DFT results

At the B1WC level, O4SrU (R-3m) shows a calculated VBM–CBM gap of 3.49 eV.
According to r²SCAN, C2SrTi2 (I4/mmm) has a ΔHf of -0.36 eV per atom.
At the HSEsol level, NaTe (R3m) shows a calculated direct band gap of 0.835 eV.
At the GGA-PBEsol level, CoNiTa4 (I422) (uniaxial strain ∥ [001]: +1%) shows a mean density of states in a window of roughly ±0.2 eV centred on EF of 0.942 states/eV per atom, a strain energy of 1.554 meV per atom and a uniaxial stress (tension positive) of 3.223 GPa.
At the PET-OMat-S (machine-learned potential) level, CaCdK2P2 (P-4m2) shows a volume per atom of 28.4 Å3/atom.
According to AM05, Mo2RuTi (Immm) has a ΔHf of -0.21 eV per atom.
At the r²SCAN level, Ag2MgS4Ti (I-42m) shows a ΔHf of -1.01 eV per atom.
At the GGA-PBEsol level, MoSi6VW (Fmm2) shows a ΔHf of -0.53 eV per atom.
At the PBEsol+DMFT level, NiPtTiZn (I-4m2) shows a largest long-lived d-shell local moment in the paramagnetic state of 0.103 μ_B, a largest instantaneous d-shell magnetic moment of 1.622 μ_B and a quasiparticle mass renormalization of 1.267.
According to HISS+SOC, Al4As4GaInP2 (Cm) has a calculated VBM–CBM gap of 2.35 eV.
At the PET-OMAD-S (machine-learned potential) level, Ba2S4Si (Ama2) shows a Voigt–Reuss–Hill shear modulus of 14.77 GPa, a Hill Young's modulus EH of 38.60 GPa, a Poisson's ratio (Hill) of 0.307, a longitudinal sound speed in the polycrystalline material of 3.777 km s⁻¹, a transverse elastic wave velocity in the polycrystal of 1.994 km s⁻¹ and a Debye temperature (elastic) of 219.8 K.
At the PET-MAD-S 1.6 (machine-learned potential) level, Al2GaN4Sc (P-42m) shows an incompressibility of 181 GPa.